Se for Ge in plane 4 (site 1, with 4 Ge as neighbours) at a contact of amorphous Ti0.50Ge0.50 on Ge, sample 1 by r2SCAN (VASP, relaxed) => impurity segregation energy from the bulk -0.241 eV, change in n-type Schottky barrier height -0.807 eV, volume increase due to the dopant 8.20 Å3
insertion of GeH(NH2) into the H3C–SiH3 bond by MP2 (Psi4) => ΔE‡ for insertion 136.81 kJ mol⁻¹, reaction energy ΔE -72.32 kJ mol⁻¹
boron migration along the Si⁰–Si³⁺–O pathway in model A of the interface between (110) silicon and SiO2 (entry 34, with Si–Si bond length 2.42 Å and Si–O–Si bond angle 143°) under an applied strain of -1.2% by HSE06 hybrid DFT => formation energy with the atom's chemical potential taken in crystalline Si 1.56 eV, final-state energy relative to the initial state of the hop 0.989 eV, hopping barrier 1.88 eV
O hopping along O-Si⁴⁺-SiH2(for O) at a Si(110)/SiO2 interface, model D (around 2: Si-O-Si 115° and 130°) by PET-MAD (a learned potential) => final-state energy relative to the initial state of the hop -5.93 eV, hopping barrier 0.206 eV
H migration along O-Al-O (Al substituting for Si⁴⁺) in amorphous SiO2 (model A, around site 12, Si-O-Si angles 123° and 154°) by HSE06 (CP2K, on relaxed structures) => final-state energy relative to the initial state of the hop 0.356 eV, hopping barrier 0.814 eV
As for Ge in plane 5 (site 3, with 3 Ge and 1 Si as neighbours) at a contact of amorphous Ti0.50(Si,Ge)0.50 on Si0.5Ge0.5, sample 9 by PET-MAD (a learned potential, unrelaxed) => impurity segregation energy from the bulk 0.0589 eV
a-Ti0.33(Si,Ge)0.67/Si0.5Ge0.5 contact sample 2 with S incorporated on Ge site 4 (layer 1, neighbouring atoms: 2 Ti, 2 Ge, 1 Si) by r2SCAN (VASP, relaxed) => impurity segregation energy from the bulk -1.84 eV, change in n-type Schottky barrier height -0.309 eV, volume increase due to the dopant 3.98 Å3
a (10-15) grain boundary in Ru with Cl in hole 1 by PET-MAD (a learned potential) => segregation energy normalized by the number of defects -1.43 eV, specific grain-boundary energy 0.976 J m⁻², grain boundary expansion 0.596 angstrom
C-doped Co Σ5(310) GB (interstitial site 1) by r2SCAN meta-GGA => segregation energy normalized by the number of defects -0.904 eV, specific grain-boundary energy 0.621 J m⁻², grain boundary expansion 0.232 angstrom, area-specific resistance (ASR) 0.8702 fΩ m²
Si diffusion at the SiO2/Si(111) interface via the O–Si⁴⁺–O path (model A, hop around site 16, ∠Si–O–Si = 139° and 152°) by HSE06 hybrid DFT => formation energy with the atom's chemical potential taken in crystalline Si 4.22 eV, final-state energy relative to the initial state of the hop 0.646 eV, hopping barrier 2.37 eV
2-fold supercell of the Σ3(112) molybdenum grain boundary with sulfur in interstice 1 and the host atoms at the spacious site and the tight site removed by PET-MAD (a learned potential) => segregation energy normalized by the number of defects -1.45 eV, grain boundary expansion 0.788 angstrom
Sn substituting for Si in plane 4 (site 1, 4 Si neighbors) at the a-Zr0.50Si0.50/Si interface, sample 2 by a tunnelling model on r2SCAN (VASP, relaxed, force limit: 0.01, spin orbit: False) => log10(contact resistivity in ohm-cm²) -9.16
C migration along the Si⁰-Si²⁺-O path at the Si(001)/SiO2 interface under +4.0% strain (model B, entry 12, Si-Si bond length 2.34 Å, Si-O-Si bond angle 138°) by PET-MAD (a learned potential) => formation energy with the atom's chemical potential taken in crystalline Si 1.42 eV, final-state energy relative to the initial state of the hop 1.41 eV
Ge-site Al impurity in the a-Ti0.33(Si,Ge)0.67 contact layer on Si0.5Ge0.5 (sample 3, site 5, coordination shell: 3 Ti, 2 Si) by PET-MAD (a learned potential, unrelaxed) => impurity segregation energy from the bulk -0.155 eV
the reaction of HF and CH3OH with F3Si-OSiF3 by CCSD(T) at the basis limit => activation energy barrier -0.118 eV, reaction energy ΔE -0.150 eV
(10-12) ruthenium grain boundary with sulfur in interstice 2 and the host atom removed from the spacious site by PET-MAD (a learned potential) => segregation energy normalized by the number of defects -1.29 eV, specific grain-boundary energy 0.437 J m⁻², grain boundary expansion 0.994 angstrom
a Σ5(310) grain boundary in W with Si in hole 2 and C in hole 3, in a 3-fold cell by r2SCAN meta-GGA => segregation energy normalized by the number of defects -1.28 eV, specific grain-boundary energy 1.52 J m⁻², grain boundary expansion 0.632 angstrom, area-specific resistance (ASR) 1.486 fΩ m²
substitutional Ga on Si site 1 (1 Ge and 3 Si neighbors) in layer 4 of the a-Ti0.33(Si,Ge)0.67/Si0.5Ge0.5 interface (sample 2) by a tunnelling model on r2SCAN (VASP, unrelaxed) => log10(contact resistivity in ohm-cm²) -9.45
oxygen migration along the O–Si⁴⁺–O path in a-SiO2 (model D, site 40, Si–O–Si angles 123° and 128°) by PET-MAD (a learned potential) => final-state energy relative to the initial state of the hop 1.41 eV, hopping barrier 2.50 eV
oxygen on Mo(110), after 30 L of O2 at 300 K by kinetic Monte Carlo on the mean of r2SCAN and BEEF-vdW => O* coverage 0.88 ML
(10-11) GB in ruthenium decorated with O in void 1, in a supercell 2 times the size of the base cell by r2SCAN (CP2K, on a learned potential's structure) => area-specific resistance (ASR) 0.5727 fΩ m²
Tl diffusion via the O–Si⁴⁺–O path around site 30 (∠Si–O–Si = 161° and 154°) in Si(001)/SiO2 interface model A at a strain of +6.5% by PET-MAD (a learned potential) => final-state energy relative to the initial state of the hop -3.90 eV, hopping barrier 0.233 eV
interstitial In in the amorphous film of an a-Ti0.50(Si,Ge)0.50/Si0.5Ge0.5 contact (site 2, 3 Ge and 4 Si neighbors, sample 15) by r2SCAN (VASP, relaxed, spin orbit: False) => impurity segregation energy from the bulk -0.926 eV, change in n-type Schottky barrier height -0.204 eV, volume increase due to the dopant 9.22 Å3
F hop via Si³⁺-O-Si⁴⁺ at the Si(111)–SiO2 interface (model A, crossing site 22, ∠Si-O-Si = 141°, ε = -2.4%, q = -1) by HSE06 (VASP, on a learned potential's structure) => energy of formation relative to the atom in the silicon crystal and an identically charged host -3.10 eV, final-state energy relative to the initial state of the hop 1.75 eV
As_Si defect at film site 4 of Si/a-Ti0.50Si0.50 interface sample 15 (coordination environment: 6 Ti, 2 Si) by r2SCAN (VASP, relaxed) => impurity segregation energy from the bulk -1.39 eV, change in n-type Schottky barrier height -0.0938 eV, volume increase due to the dopant 3.97 Å3
Ru (10-11) GB with O_i (site 1) + C_i (site 2) by LDA (SIESTA, on a learned potential's structure, single-ζ) => area-specific resistance (ASR) 1.048 fΩ m²
atomic oxygen on the Mg monolayer supported on Pd/Pt(111) at a strain of +8.2% by the mean of r2SCAN and BEEF-vdW (remark: the structure didn't stay intact) => adsorption energy of atomic oxygen at 1/4 monolayer coverage -4.12 eV, differential O adsorption energy from 1/4 to 1/2 ML -3.94 eV, differential O adsorption energy from 1/2 to 1 ML -2.97 eV, ω_⊥ of adsorbed O at θ = 1/4 ML 381 cm⁻¹, energy to exchange the top two layers with adsorbed oxygen 0.88 eV per atom
B substituting for Ge in plane 3 (site 3, 2 Ge and 2 Si neighbors) at the a-Ti0.50(Si,Ge)0.50/Si0.5Ge0.5 interface, sample 1 by a tunnelling model on HSE06+SOC => log10(contact resistivity in ohm-cm²) -9.21
Σ11(332) grain boundary in Cu with substitutional S at the loose site by r2SCAN meta-GGA => segregation energy normalized by the number of defects -0.471 eV, specific grain-boundary energy 0.537 J m⁻², grain boundary expansion 0.760 angstrom, area-specific resistance (ASR) 0.4919 fΩ m²
S migration along the Si²⁺–O–Si²⁺ path at the Si(001)/SiO2 interface (model A, across 10, Si–O–Si angle of 139°) by PET-MAD (a learned potential) => formation energy with the atom's chemical potential taken in crystalline Si 1.12 eV, hopping barrier 0.586 eV
Σ11(113) grain boundary in iridium with oxygen occupying interstitial position 1 by LDA (SIESTA, on a learned potential's structure, single-ζ) => area-specific resistance (ASR) 0.7792 fΩ m²
oxygen adlayer formed by exposing Zr(0001) to 100 langmuirs of O2 at 300 K by kinetic Monte Carlo on PET-MAD (a learned potential) => O* coverage 0.91 ML